DFT results

Crystal & Symmetry & experiment & Functional & Result \\
\hline
trigonal Ga3Mn2 & P-3m1, trigonal & - & r2SCAN & density 6.63 g cm⁻³; energy relative to competing phases 53 meV per atom; cohesive energy Ec 3.15 eV atom⁻¹; DOS at the Fermi level 0.34 per eV per atom \\
orthorhombic Ni5Mn & Cmmm, orthorhombic & - & r2SCAN & density 8.78 g cm⁻³; energy relative to competing phases 7 meV per atom; cohesive energy Ec 4.53 eV atom⁻¹ \\
hexagonal RhMgP & P-62m, hexagonal & - & r2SCAN & density 6.02 g cm⁻³; energy relative to competing phases 26 meV per atom; cohesive energy Ec 4.32 eV atom⁻¹; DOS at the Fermi level 0.25 per eV per atom \\
orthorhombic Sn2CuK & Cmcm, orthorhombic & - & r2SCAN & density 5.13 g cm⁻³; energy relative to competing phases 27 meV per atom; cohesive energy Ec 2.96 eV atom⁻¹; DOS at the Fermi level 0.23 per eV per atom \\
spherocobaltite (cobalt carbonate) & - & density = 4.2159 g/cm³ (calcite type (cobalticalcite), 299 K, X-ray diffraction) & r2SCAN & density 4.27 g cm⁻³; energy relative to competing phases -64 meV per atom; cohesive energy Ec 5.56 eV atom⁻¹ \\
tetragonal Ba4SbAsO & I4mm, tetragonal & - & r2SCAN+rVV10 & density 5.23 g cm⁻³; energy relative to competing phases -6 meV per atom; cohesive energy Ec 4.32 eV atom⁻¹ \\
monoclinic Y8As3S4 & C2/m, monoclinic & - & r2SCAN & density 4.95 g cm⁻³; energy relative to competing phases 21 meV per atom; cohesive energy Ec 5.50 eV atom⁻¹; DOS at the Fermi level 0.36 per eV per atom \\
monoclinic FeCuPr2O6 & P21/c, monoclinic & - & r2SCAN+U & density 7.05 g cm⁻³; energy relative to competing phases -3 meV per atom \\
monoclinic CdAg2SiSe2S2 & Pc, monoclinic & - & r2SCAN & density 5.00 g cm⁻³; energy relative to competing phases 16 meV per atom; cohesive energy Ec 3.32 eV atom⁻¹ \\
monoclinic MgSbF5 & P21/c, monoclinic & - & r2SCAN & density 4.17 g cm⁻³; energy relative to competing phases 39 meV per atom; cohesive energy Ec 4.26 eV atom⁻¹ \\
Pr2RuIrSi2 & P-4m2 & - & r2SCAN & density 8.39 g cm⁻³; energy relative to competing phases -2 meV per atom; DOS at the Fermi level 0.43 per eV per atom \\
Li2MnCrO4 & C2/c & - & r2SCAN & density 4.32 g cm⁻³; energy relative to competing phases 20 meV per atom; cohesive energy Ec 4.95 eV atom⁻¹ \\
orthorhombic Al9Ir3Ce2 & Cmcm, orthorhombic & - & r2SCAN & density 7.69 g cm⁻³; energy relative to competing phases -114 meV per atom; cohesive energy Ec 5.30 eV atom⁻¹; DOS at the Fermi level 0.52 per eV per atom \\
HoPtAs & P63/mmc & - & rev-vdW-DF2 & density 12.21 g cm⁻³; energy relative to competing phases 7 meV per atom; DOS at the Fermi level 0.21 per eV per atom \\
rhombohedral CaSb2Te4 & R-3m, rhombohedral & - & vdW-DF3-opt2 & density 5.78 g cm⁻³; energy relative to competing phases 37 meV per atom \\
orthorhombic SnTe (tin telluride) & Cmcm, orthorhombic & SnTe (Fm-3m): density = 6.45 g/cm³ (298 K), cohesive energy = 568 kJ/mol (heats of formation) & r2SCAN+rVV10 & density 6.46 g cm⁻³; energy relative to competing phases 26 meV per atom; cohesive energy Ec 3.24 eV atom⁻¹ \\
trigonal Y3P2Se & P-3m1, trigonal & - & r2SCAN & density 4.84 g cm⁻³; energy relative to competing phases -5 meV per atom; cohesive energy Ec 5.62 eV atom⁻¹; DOS at the Fermi level 0.21 per eV per atom \\
K2Mo2O7 & P-1 & - & r2SCAN & density 3.61 g cm⁻³; energy relative to competing phases -20 meV per atom; cohesive energy Ec 5.24 eV atom⁻¹ \\
orthorhombic SnHf3 & Cmcm, orthorhombic & - & r2SCAN & density 12.65 g cm⁻³; energy relative to competing phases 35 meV per atom; cohesive energy Ec 5.84 eV atom⁻¹; DOS at the Fermi level 0.66 per eV per atom \\
rhombohedral GaRu3Sc4 & R-3m, rhombohedral & - & r2SCAN & density 6.84 g cm⁻³; energy relative to competing phases 7 meV per atom; cohesive energy Ec 5.38 eV atom⁻¹; DOS at the Fermi level 0.49 per eV per atom \\
monoclinic Nd2Si2O7 (neodymium disilicate) & C2/m, monoclinic & Nd2Si2O7 (type A (tetragonal), P41): density = 5.44 g/cm³ (X-ray cell) & r2SCAN & density 4.87 g cm⁻³; energy relative to competing phases 46 meV per atom \\
tetragonal ZnLa5I4 & I4/m, tetragonal & - & r2SCAN+rVV10 & density 6.33 g cm⁻³; energy relative to competing phases 69 meV per atom; cohesive energy Ec 3.90 eV atom⁻¹; DOS at the Fermi level 0.71 per eV per atom \\
cubic RhRuHfSc & F-43m, cubic & - & r2SCAN & density 10.64 g cm⁻³; energy relative to competing phases 43 meV per atom; cohesive energy Ec 6.46 eV atom⁻¹; DOS at the Fermi level 0.26 per eV per atom \\
Mn3FeS6 & R-3 & - & r2SCAN+rVV10 & density 3.96 g cm⁻³; energy relative to competing phases 49 meV per atom; cohesive energy Ec 4.18 eV atom⁻¹; DOS at the Fermi level 0.35 per eV per atom \\
tetragonal Ga2MgSiN4 & I-42m, tetragonal & - & r2SCAN+rVV10 & density 4.72 g cm⁻³; energy relative to competing phases 29 meV per atom; cohesive energy Ec 5.02 eV atom⁻¹ \\
rhombohedral As2Te2S & R-3m, rhombohedral & - & r2SCAN+rVV10 & density 5.66 g cm⁻³; energy relative to competing phases 31 meV per atom; cohesive energy Ec 2.88 eV atom⁻¹ \\
orthorhombic VScP & Pnma, orthorhombic & - & r2SCAN & density 4.62 g cm⁻³; energy relative to competing phases 8 meV per atom; cohesive energy Ec 5.20 eV atom⁻¹; DOS at the Fermi level 0.51 per eV per atom \\
BaCd4Ge2 & Cmmm & - & r2SCAN & density 7.23 g cm⁻³; energy relative to competing phases 22 meV per atom; cohesive energy Ec 2.30 eV atom⁻¹; DOS at the Fermi level 0.26 per eV per atom \\
orthorhombic ordered Ta0.25Nb0.75C & Cmmm, orthorhombic & - & r2SCAN & density 9.39 g cm⁻³; energy relative to competing phases 12 meV per atom; cohesive energy Ec 7.85 eV atom⁻¹; DOS at the Fermi level 0.33 per eV per atom \\
cubic AgY & Pm-3m, cubic & - & r2SCAN & density 6.86 g cm⁻³; energy relative to competing phases -43 meV per atom; cohesive energy Ec 3.82 eV atom⁻¹; DOS at the Fermi level 0.56 per eV per atom \\
orthorhombic NbHfP & Pnma, orthorhombic & - & r2SCAN & density 10.00 g cm⁻³; energy relative to competing phases -86 meV per atom; cohesive energy Ec 6.52 eV atom⁻¹; DOS at the Fermi level 0.45 per eV per atom \\
Y5N & R-3m & - & r2SCAN & density 4.67 g cm⁻³; energy relative to competing phases 69 meV per atom; cohesive energy Ec 4.82 eV atom⁻¹; DOS at the Fermi level 0.70 per eV per atom \\